r²SCAN+SOC predicts that BaCoIO6 (space group P312) has a r2SCAN gap with the coupling of 2.06 eV.

r²SCAN+SOC gives Na3Sc3SnO8 (space group R-3m) a r2SCAN gap with the coupling of 4.00 eV.

r²SCAN+SOC gives Se3S2 (space group Cc) a r2SCAN gap with the coupling of 1.75 eV.

r²SCAN+SOC gives CsRbGa2Cl8 (space group R-3) a r2SCAN gap with the coupling of 5.34 eV.

r²SCAN+SOC gives Na2Mg(CO3)2 (space group R-3) a r2SCAN gap with the coupling of 5.28 eV.

r²SCAN+SOC gives CdHF (space group Fmmm) a r2SCAN gap with the coupling of 0.41 eV.

r²SCAN+SOC predicts that Cd3ZnSe4 (space group P-43m) has a r2SCAN gap with the coupling of 1.11 eV.

r²SCAN+SOC gives C4H10CuIN2 (space group C2/m) a r2SCAN gap with the coupling of 2.47 eV.

r²SCAN+SOC predicts that RbKCdPb (space group Ama2) has a r2SCAN gap with the coupling of 0.30 eV.

r²SCAN+SOC gives Na2Ba6Nb2O9(PO4)2 (space group P-3m1) a r2SCAN gap with the coupling of 3.67 eV.

r²SCAN+SOC predicts that C13H15IO4 (space group P1) has a r2SCAN gap with the coupling of 3.84 eV.

r²SCAN+SOC gives AgSiF5 (space group C2/c) a r2SCAN gap with the coupling of 3.41 eV.